Computed values

transition-state theory on rev-vdW-DF2//r²SCAN+rVV10 run on bare ruthenium(0001), reaction Ru(tmm)(CO)3 → C7H5O3Ru* + H* (by C-H scission; Ru(tmm)(CO)3 = tricarbonyl(trimethylenemethane)ruthenium) at a full inhibitor layer of butanoic acid (bound by nPrCOOH → C4H7O2* + ½ H2; 6.3 per nm²), less one molecule per cell,, 1.57 nm² cell, gas at 10 Pa (remark: not checked against measurements; from a constrained structure, not a true saddle; the inhibitors move aside, over an unknown barrier; the top may be a constrained point on the way into the layer; with estimated vibrations) finished: Arrhenius activation energy for reaction from the adsorbed state (250 °C) = 2.18 eV, log10 of the rate constant from the adsorbed state in s⁻¹ at 250 °C = -8.9, log10 of the reverse rate constant in s⁻¹ at 250 °C = 3.7, lg of the reactive collision probability at the surface at 250 °C = -24.8
rev-vdW-DF2//r²SCAN+rVV10 run on a-HfO2 (6.7 OH/nm²), (cyclopentadienyl)indium adsorbed on a full inhibitor layer of (dimethylamino)trimethylsilane (bound by SiMe3(NMe2) + H* → SiC3H9* + C2H7N; 2.5 per nm²), less one molecule per cell,, 1.19 nm² cell (remark: not checked against measurements; one patch of a glass that a learned potential made) finished: molecular ΔE_ads (negative for binding) = -0.61 eV
transition-state theory on HSE06-D3(BJ)//r²SCAN+rVV10 run on methylated amorphous SiO2 with 2.8 Si-CH3/nm² and 1.4 OH/nm² (model of SiOCH), reaction O-H* + Cu(hfac)2 → O-Cu(hfac)* + Hhfac (Cu(hfac)2 = bis(hexafluoroacetylacetonato)copper) at a full inhibitor layer of (dimethylamino)trimethylsilane (bound by SiMe3(NMe2) + H* → SiC3H9* + C2H7N; 0.7 per nm²), 1.45 nm² cell, gas at 10 Pa (remark: not checked against measurements; crowded by its periodic images; no saddle was found; one patch of a glass that a learned potential made; the products lie above the transition state; the slab may have a lower form; with estimated vibrations) finished: log10(net TOF / s⁻¹) at 150 °C, without competing reactions = -10.2, log10(net TOF / s⁻¹) at 250 °C, without competing reactions = -7.7, log10(net TOF / s⁻¹) at 350 °C, without competing reactions = -6.0
r²SCAN+rVV10 run on bare molybdenum(110), MoO2Cl2 adsorbed on a full inhibitor layer of butanoic acid (bound by nPrCOOH → C4H7O* + O* + ½ H2; 3.9 per nm²), less one molecule per cell,, 1.54 nm² cell finished: closest-contact distance r_min from adsorbate Mo to surface Mo = 2.68 Å
optB88-vdW//r²SCAN+rVV10 run on a-TiO2 (4.1 OH/nm²), reaction O-H* + TiCl4 → O-TiCl3* + HCl at a full inhibitor layer of (dimethylamino)trimethylsilane (bound by SiMe3(NMe2) + H* → SiC3H9* + C2H7N; 3.4 per nm²), less one molecule per cell,, 1.46 nm² cell (remark: not checked against measurements; one patch of a glass that a learned potential made) finished: TS energy relative to separated reactants = -0.25 eV, activation barrier relative to the adsorbed state = 0.68 eV, change in transition-state energy on inhibition, inhibited minus uninhibited, most favourable site on each surface = 0.75 eV, ΔE_rxn (separated reactants → adsorbed products) = -0.83 eV, overall reaction energy, separated reactants to separated products = -0.48 eV
r²SCAN+rVV10 run on bare TiN(100) surface, full inhibitor layer of phenol (bound by phenol → C6H5O* + ½ H2), 1.78 nm² cell, 5.6 molecules per nm² (remark: this method missed its lab check on layers' densities and losses; its electronic state is in doubt) finished: mean ΔE_rxn per molecule = -1.62 eV
transition-state theory on r²SCAN+rVV10 run on bare copper(111), reaction C3H7O* + H2O → iPrOH + OH* at a full inhibitor layer of isopropanol (bound by iPrOH → C3H7O* + ½ H2; 3.4 per nm²), 1.48 nm² cell, gas at 10 Pa (remark: this method missed its lab check on layers' densities and losses) finished: log10(net TOF / s⁻¹) at 150 °C, without competing reactions = 0.1, log10(net TOF / s⁻¹) at 250 °C, without competing reactions = 1.3, log10(net TOF / s⁻¹) at 350 °C, without competing reactions = 2.0, log10(net TOF / s⁻¹) at 450 °C, without competing reactions = 2.5
r²SCAN+rVV10 run on bare tungsten(110), reaction Hf(MeCp)2Me(OMe) → C14H19HfO* + H* (by C-H scission; Hf(MeCp)2Me(OMe) = methoxo(methyl)bis(methylcyclopentadienyl)hafnium) at a full inhibitor layer of aniline (bound by aniline → C6H6N* + ½ H2; 2.7 per nm²), 1.48 nm² cell (remark: not checked against measurements) finished: TS energy relative to separated reactants = -0.09 eV, activation barrier relative to the adsorbed state = 0.91 eV, change in transition-state energy on inhibition, inhibited minus uninhibited, most favourable site on each surface = 2.85 eV, ΔE_rxn (separated reactants → adsorbed products) = -1.07 eV
transition-state theory on rev-vdW-DF2//r²SCAN+rVV10 run on amorphous WO3 slab with a surface OH density of 4.1 per nm², modeling the native oxide on tungsten, reaction C5H13O3Si* + H* → C5H14O3Si at a full inhibitor layer of trimethoxy(propyl)silane (bound by Si(nPr)(OMe)3 + H* → SiC5H13O2* + CH4O; 2.0 per nm²), 1.46 nm² cell (remark: r2SCAN+rVV10 missed its lab check on layers' densities and losses; one patch of a glass that a learned potential made; other bonds change too; the reference surface relaxed to a lower form) finished: Arrhenius activation energy of the gaseous product's desorption step, 250 °C = 1.51 eV, log10 of the desorption rate constant of the gaseous product in s⁻¹ at 250 °C = 5.9
optB88-vdW//r²SCAN+rVV10 run on bare NiAl(110) surface, tricarbonyl(2,3-dimethylbutadiene)ruthenium adsorbed, 0.92 nm² cell (remark: not checked against measurements; the adsorbed molecule has a nearly broken bond) finished: molecular ΔE_ads (negative for binding) = -1.17 eV
r²SCAN+rVV10 run on dimerized Si(100)-(2×1) slab bearing one NH2 per dimer along one side of the row and one H per dimer along the other, reaction N-H* + Ru(dmbd)(CO)3 → N-Ru(CO)3(dmbd·H)* (Ru(dmbd)(CO)3 = tricarbonyl(2,3-dimethylbutadiene)ruthenium), 1.18 nm² cell (remark: this method missed its lab check on barriers; a lower path may exist) finished: activation barrier relative to the adsorbed state = 1.70 eV, TS energy relative to separated reactants = 1.08 eV
transition-state theory on rev-vdW-DF2//r²SCAN+rVV10 run on bare cobalt(0001), reaction MoCl5 → MoCl4* + Cl* at a full inhibitor layer of butanethiol (bound by BuSH → C4H9S* + ½ H2; 6.1 per nm²), 1.47 nm² cell, gas at 10 Pa (remark: not checked against measurements; a surface atom is drawn up, over an unknown barrier; from a constrained structure, not a true saddle; the adsorbed precursor is ionized, so this holds only at about one per cell; the final products' energy is unknown; with estimated vibrations) finished: log10(net TOF / s⁻¹) at 250 °C, without competing reactions = -24.9, log10(net TOF / s⁻¹) at 400 °C, without competing reactions = -19.6, log10(net TOF / s⁻¹) at 550 °C, without competing reactions = -16.2
transition-state theory on r²SCAN+rVV10 run on amorphous Si3N4 with 4.3 NH2 and 4.3 NH per nm², reaction [C2H5S2]* + Ru(tmm)(CO)3 → [C2H5S2]Ru(tmm)(CO)2* + CO (Ru(tmm)(CO)3 = tricarbonyl(trimethylenemethane)ruthenium) at a full inhibitor layer of 1,2-ethanedithiol (bound by ethanedithiol + NH2* → C2H5S2* + NH3; 3.4 per nm²), less one molecule per cell,, 1.16 nm² cell, gas at 10 Pa (remark: not checked against measurements; an unconfirmed saddle; its edge-sharing tetrahedra may be unusually reactive; one patch of a glass that a learned potential made; the reference layer relaxed to a lower form; the slab has a lower form; with estimated vibrations) finished: log10 of the reverse rate constant in s⁻¹ at 250 °C = 4.6, lg of the reactive collision probability at the surface at 250 °C = -16.1
transition-state theory on optB88-vdW//r²SCAN+rVV10 run on hydroxylated wurtzite ZnO(0001), with 5.6 bridging OH per nm², HfCl4 adsorbed on a full inhibitor layer of butanethiol (bound by BuSH + OH* → C4H9S* + H2O; 5.5 per nm²), less one molecule per cell,, 1.44 nm² cell, gas at 10 Pa (remark: not checked against measurements; the polar slab has an unscreened field; with estimated vibrations) finished: log10 of the equilibrium fractional coverage of the molecular (non-dissociated) precursor state at 250 °C, ignoring its reactions = -8.1
transition-state theory on r²SCAN+rVV10 run on a-Al2O3 (7.2 OH/nm²), reaction O-H* + InMe3 → O-InMe2* + CH4 (InMe3 = trimethylindium) at a full inhibitor layer of (dimethylamino)trimethylsilane (bound by SiMe3(NMe2) + H* → SiC3H9* + C2H7N; 2.7 per nm²), less one molecule per cell,, 1.11 nm² cell, gas at 10 Pa (remark: not checked against measurements; one patch of a glass that a learned potential made; the slab has a lower form; with estimated vibrations) finished: Arrhenius activation energy for reaction from the adsorbed state (250 °C) = 0.80 eV, log10 of the frequency factor for reaction of the adsorbed molecule in s⁻¹ at 250 °C = 13.2, log10 of the rate constant from the adsorbed state in s⁻¹ at 250 °C = 5.4, log10 of the reverse rate constant in s⁻¹ at 250 °C = -6.9, Arrhenius activation energy of the gaseous product's desorption step, 250 °C = 0.27 eV, log10 of the attempt frequency for desorption of the volatile product in s⁻¹ at 250 °C = 14.7
r²SCAN+rVV10 run on CoSi2(111) terminating in a Si-Co-Si sandwich layer, without adsorbates, reaction C4H9S* → C4H9* + S* at a full inhibitor layer of butanethiol (bound by BuSH → C4H9S* + H*; 3.6 per nm²), 1.10 nm² cell (remark: this method missed its lab check on layers' densities and losses) finished: kinetic barrier = 1.59 eV
r²SCAN+rVV10 run on bare tantalum(110), MoCl5 adsorbed on a full inhibitor layer of aniline (bound by aniline → C6H6N* + ½ H2; 2.4 per nm²), less one molecule per cell,, 1.23 nm² cell (remark: not checked against measurements) finished: molecular ΔE_ads (negative for binding) = -7.59 eV
transition-state theory on r²SCAN+rVV10 (no better than guessing on published processes) run on (2×1)-reconstructed Ge(100) with each dimer atom capped by a single H compared with amorphous HfO2 bearing 6.7 OH/nm², initial uptake of MoO2Cl2 with no inhibitor, precursor at 10 Pa (remark: this method missed its lab check on sticking probabilities; first steps on ideal surfaces, not a film's selectivity; one patch of a glass that a learned potential made; the limits are for a further step that takes 1 s or no time; this approach missed its lab check on selectivity) finished: lower bound on log10 of the ratio of the uptake rate on H-terminated Ge to that on HfO2 at 250 °C = -10.4, lower bound on log10 of the ratio of the uptake rate on H-terminated Ge to that on HfO2 at 400 °C = -8.8, lower bound on log10 of the ratio of the uptake rate on H-terminated Ge to that on HfO2 at 550 °C = -7.8, upper bound of log₁₀ of the uptake rate on hydrogen-terminated germanium relative to HfO2 at 250 °C = -8.3, upper bound of log₁₀ of the uptake rate on hydrogen-terminated germanium relative to HfO2 at 400 °C = -7.4, upper bound of log₁₀ of the uptake rate on hydrogen-terminated germanium relative to HfO2 at 550 °C = -6.7
r²SCAN+rVV10 run on Si0.5Ge0.5(100) whose mixed Si-Ge dimers bear OH on Si and H on Ge, on alternating sides of the row, reaction O-H* + HfCl4 → O-HfCl3* + HCl at a full inhibitor layer of (dimethylamino)trimethylsilane (bound by SiMe3(NMe2) + H* → SiC3H9* + C2H7N; 3.3 per nm²), less one molecule per cell,, 1.22 nm² cell (remark: one random arrangement of the alloy) finished: reacting H···Cl separation at the transition state = 1.39 Å, reacting Hf···O separation at the transition state = 2.00 Å, reacting O···H separation at the transition state = 1.49 Å, reacting Hf···Cl separation at the transition state = 2.74 Å
optB88-vdW//r²SCAN+rVV10 run on wz-CoO(0001) with 5.7 bridging OH nm⁻², as a model of the native oxide on cobalt, reaction O-H* + Ru(tmm)(CO)3 → O-Ru(CO)3(tmm·H)* (Ru(tmm)(CO)3 = tricarbonyl(trimethylenemethane)ruthenium) at a full inhibitor layer of ethanol (bound by EtOH + OH* → C2H5O* + H2O; 5.7 per nm²), less one molecule per cell,, 1.40 nm² cell (remark: not checked against measurements; a higher saddle may lie on the way; from a constrained structure, not a true saddle; the constraint may raise the top; this method nearly closes the oxide's gap) finished: TS energy relative to separated reactants = 2.16 eV, activation barrier relative to the adsorbed state = 2.65 eV, change in transition-state energy on inhibition, inhibited minus uninhibited, most favourable site on each surface = 2.00 eV
transition-state theory on r²SCAN+rVV10 run on a-Ta2O5 (4.7 OH/nm²), bis(cyclopentadienyl)dihydridomolybdenum adsorbed, 1.27 nm² cell, gas at 10 Pa (remark: not checked against measurements; one patch of a glass that a learned potential made; the slab has a lower form) finished: log10 of the equilibrium fractional coverage of the molecular (non-dissociated) precursor state at 250 °C, ignoring its reactions = -1.8
transition-state theory on HSE06-D3(BJ)//r²SCAN+rVV10 run on hydroxylated h-La2O3(0001) with 10.0 OH nm⁻², reaction [C6H6N]* + Ru(EtCp)2 → EtCp* + [C6H6N]Ru(EtCp) (Ru(EtCp)2 = bis(ethylcyclopentadienyl)ruthenium) at a full inhibitor layer of aniline (bound by aniline + OH* → C6H6N* + H2O; 3.3 per nm²), 1.20 nm² cell, gas at 10 Pa (remark: not checked against measurements; from a constrained structure, not a true saddle; the slab has a lower form; the surface has many forms, and lower ones may exist; with estimated vibrations) finished: Arrhenius activation energy for reaction from the adsorbed state (250 °C) = 5.94 eV, log10 of the rate constant from the adsorbed state in s⁻¹ at 250 °C = -44.4, lg of the reactive collision probability at the surface at 250 °C = -55.5